rev-vdW-DF2 predicts that SiI2OC(CH3)(CHC(CH3)(O)) adsorbed on Sc/Si-terminated ScSi(010) (axes c < a < b) has a minimum adsorbate–surface C–Sc distance of 2.33 Å, a minimum adsorbate–surface O–Sc distance of 2.02 Å, a minimum adsorbate–surface I–Sc distance of 2.96 Å, a longest carbon-carbon bond length in the adsorbate of 1.51 Å, a r_max(C–O), adsorbate-internal bonds of 1.48 Å and an adsorbate O–Si bond length of 1.71 Å.